Calculated properties

- Cd2Fe3Si in R-3m, No. 166, under biaxial strain of +2.4% in the (0001) plane: HSE12s V/N 16.6 Å^3/atom